Crystal; Symmetry; Functional; Polycrystalline shear modulus in the Voigt-Reuss-Hill approximation [GPa]; Aggregate Young's modulus Y (VRH) [GPa]; Largest normal-mode wavenumber at the simulation cell's Brillouin-zone center [cm-1]; Mixing energy relative to TaAs and TaP in the I41md structure [meV atom⁻¹]; Poisson's ratio ν_H in the Hill approximation; Speed of sound (longitudinal, polycrystalline) [km/s]
Ta4AsP3; No. 5; GGA-PBE; 117.5; 294.2; 402.1; 12.08; 0.252; 5.584